Calculated properties

r2SCAN run on tetragonal Mg-Pd-Zn compound MgPdZn2 (P4/mmm) finished: resistivity times mean free path, ρλ (in the basal plane) = 7.715 10⁻¹⁶ Ω m², resistivity times mean free path, ρλ (along c) = 10.13 10⁻¹⁶ Ω m²
PBEsol run on ZrAs (R3m) finished: resistivity times mean free path, ρλ (in the basal plane) = 43.54 10⁻¹⁶ Ω m², resistivity times mean free path, ρλ (along c) = 71.35 10⁻¹⁶ Ω m², energy relative to the P63/mmc structure = 34.71 meV/atom
PBEsol run on tetragonal Ca-Pt-Sn compound CaPt2Sn (P4/mmm) finished: resistivity times mean free path, ρλ (in the basal plane) = 11.93 10⁻¹⁶ Ω m², resistivity times mean free path, ρλ (along c) = 8.393 10⁻¹⁶ Ω m²
PBEsol run on hexagonal Ba-Ag-Sn compound BaAgSn (P63/mmc) finished: resistivity times mean free path, ρλ (in the basal plane) = 11.83 10⁻¹⁶ Ω m², resistivity times mean free path, ρλ (along c) = 30.64 10⁻¹⁶ Ω m², Poisson's ratio (Hill average) = 0.338, longitudinal speed of sound in a polycrystal = 3.058 km/s, transverse speed of sound in a polycrystal = 1.511 km/s, elastic Debye temperature = 160.2 K
PBEsol run on hexagonal Ba-Hf-Au-Ga compound BaHfAu2Ga2 (P-6m2) finished: resistivity times mean free path, ρλ (in the basal plane) = 20.14 10⁻¹⁶ Ω m², resistivity times mean free path, ρλ (along c) = 29.11 10⁻¹⁶ Ω m², Poisson's ratio (Hill average) = 0.301, longitudinal speed of sound in a polycrystal = 3.540 km/s, transverse speed of sound in a polycrystal = 1.889 km/s, elastic Debye temperature = 223.4 K
PBEsol run on Zr2Ni2GeSi (P4mm) finished: resistivity times mean free path, ρλ (in the basal plane) = 14.12 10⁻¹⁶ Ω m², resistivity times mean free path, ρλ (along c) = 35.77 10⁻¹⁶ Ω m², Poisson's ratio (Hill average) = 0.268, longitudinal speed of sound in a polycrystal = 6.232 km/s, transverse speed of sound in a polycrystal = 3.509 km/s, elastic Debye temperature = 469.8 K
AM05 run on hexagonal titanium nitride (TiN) (P63/mmc), starting from the wurtzite structure finished: resistivity times mean free path, ρλ (in the basal plane) = 9.490 10⁻¹⁶ Ω m², resistivity times mean free path, ρλ (along c) = 7.055 10⁻¹⁶ Ω m², energy relative to the rocksalt structure = 143.9 meV/atom
PBEsol run on MgCu3 (I4/mmm) finished: resistivity times mean free path, ρλ (in the basal plane) = 7.693 10⁻¹⁶ Ω m², resistivity times mean free path, ρλ (along c) = 6.977 10⁻¹⁶ Ω m²
optPBE-vdW run on hexagonal yttrium gold phosphide (YAuP) (P-6m2) finished: resistivity times mean free path, ρλ (in the basal plane) = 15.69 10⁻¹⁶ Ω m², resistivity times mean free path, ρλ (along c) = 12.49 10⁻¹⁶ Ω m²
r2SCAN run on SrCuGe2 (R-3m) finished: resistivity times mean free path, ρλ (in the basal plane) = 17.24 10⁻¹⁶ Ω m², resistivity times mean free path, ρλ (along c) = 24.72 10⁻¹⁶ Ω m²
PBEsol run on hexagonal Ti-Zr compound Ti3Zr (P-6m2), lattice parameters set to Sc3Zr values finished: resistivity times mean free path, ρλ (in the basal plane) = 13.45 10⁻¹⁶ Ω m², resistivity times mean free path, ρλ (along c) = 27.84 10⁻¹⁶ Ω m²
vdW-DF-cx run on hexagonal Mg-Y compound Mg2Y (P6/mmm) finished: resistivity times mean free path, ρλ (in the basal plane) = 16.77 10⁻¹⁶ Ω m², resistivity times mean free path, ρλ (along c) = 9.687 10⁻¹⁶ Ω m²
PBEsol run on BaSrCuGa (R3m) finished: resistivity times mean free path, ρλ (in the basal plane) = 33.21 10⁻¹⁶ Ω m², Poisson's ratio (Hill average) = 0.317, longitudinal speed of sound in a polycrystal = 2.466 km/s, transverse speed of sound in a polycrystal = 1.276 km/s, elastic Debye temperature = 131.3 K
PBEsol run on tetragonal yttrium ruthenium rhodium arsenide (YRuRhAs2) (I-4m2) finished: resistivity times mean free path, ρλ (in the basal plane) = 20.13 10⁻¹⁶ Ω m², resistivity times mean free path, ρλ (along c) = 10.99 10⁻¹⁶ Ω m², Poisson's ratio (Hill average) = 0.327, longitudinal speed of sound in a polycrystal = 5.133 km/s, transverse speed of sound in a polycrystal = 2.605 km/s, elastic Debye temperature = 337.8 K
r2SCAN run on rhombohedral Sr-Mg-Cu compound SrMg2Cu (R3m), lattice parameters set to SrMg2Pt values finished: resistivity times mean free path, ρλ (in the basal plane) = 10.53 10⁻¹⁶ Ω m², resistivity times mean free path, ρλ (along c) = 21.93 10⁻¹⁶ Ω m²
PBEsol run on tetragonal Ti-Ni-Al compound TiNi2Al (P4/mmm) finished: resistivity times mean free path, ρλ (in the basal plane) = 9.533 10⁻¹⁶ Ω m², resistivity times mean free path, ρλ (along c) = 6.999 10⁻¹⁶ Ω m²
r2SCAN run on tetragonal In-Sn compound InSn (I41/amd) finished: resistivity times mean free path, ρλ (in the basal plane) = 7.994 10⁻¹⁶ Ω m², resistivity times mean free path, ρλ (along c) = 7.296 10⁻¹⁶ Ω m²
PBEsol run on hexagonal zirconium gallium silicide (ZrGaSi) (P-6m2) finished: resistivity times mean free path, ρλ (in the basal plane) = 9.027 10⁻¹⁶ Ω m², resistivity times mean free path, ρλ (along c) = 7.285 10⁻¹⁶ Ω m²
r2SCAN run on tetragonal Ti-Mo-Al compound Ti2MoAl (P4/mmm) finished: resistivity times mean free path, ρλ (in the basal plane) = 11.03 10⁻¹⁶ Ω m², resistivity times mean free path, ρλ (along c) = 17.04 10⁻¹⁶ Ω m²
r2SCAN run on rhombohedral Ba-Pd-Au compound BaPd2Au (R-3m) finished: resistivity times mean free path, ρλ (in the basal plane) = 12.14 10⁻¹⁶ Ω m², resistivity times mean free path, ρλ (along c) = 62.57 10⁻¹⁶ Ω m²
r2SCAN run on tetragonal W-Ru-Pd compound WRu2Pd (P4/mmm) finished: resistivity times mean free path, ρλ (in the basal plane) = 8.873 10⁻¹⁶ Ω m², resistivity times mean free path, ρλ (along c) = 11.74 10⁻¹⁶ Ω m²
PBEsol run on hexagonal magnesium iridium phosphide (MgIrP) (P-6m2) finished: resistivity times mean free path, ρλ (in the basal plane) = 7.777 10⁻¹⁶ Ω m², resistivity times mean free path, ρλ (along c) = 15.67 10⁻¹⁶ Ω m², Poisson's ratio (Hill average) = 0.372, longitudinal speed of sound in a polycrystal = 4.443 km/s, transverse speed of sound in a polycrystal = 2.008 km/s, elastic Debye temperature = 264.9 K
PBEsol run on Ir2ZnGa (P4/mmm), on the lattice of Ir2ZnAl finished: resistivity times mean free path, ρλ (in the basal plane) = 10.88 10⁻¹⁶ Ω m², resistivity times mean free path, ρλ (along c) = 11.64 10⁻¹⁶ Ω m²
PBEsol run on Hf2InC (R-3m) finished: resistivity times mean free path, ρλ (in the basal plane) = 14.71 10⁻¹⁶ Ω m², resistivity times mean free path, ρλ (along c) = 65.16 10⁻¹⁶ Ω m², energy relative to the P63/mmc structure = 23.85 meV/atom